First-principles data

free-standing (111) slab of polar orthorhombic (Pca21) Hf0.5Zr0.5O2 with 5 cation layers, polar axis c, Hf and Zr in alternate planes, at +3% biaxial strain, with 1 × (OH⁻ added on the positive face and H⁺ added on the negative face) per 48 Å² cell | r2SCAN+rVV10 (remark: not checked against measurements) | in-plane stress along the cell's 7.36 Å edge (of the equally strained bulk crystal, positive if tensile) 8.70 GPa | in-plane stress perpendicular to the cell's 7.36 Å edge (of the equally strained bulk crystal, positive if tensile) 8.51 GPa | in-plane shear stress magnitude along the cell's 7.36 Å edge (of the equally strained bulk crystal) 1.16 GPa